First-principles data

With r2SCAN with semicore states, we obtain for a Ga atom (bonded to 4 O at 1.81 to 1.93 Å) in amorphous InGaZnO4 (defect-free, quenched sample 3) (remark: such values missed their lab check; a learned potential made the glass) a ⁷¹Ga quadrupolar coupling constant C_Q of 32.6 MHz.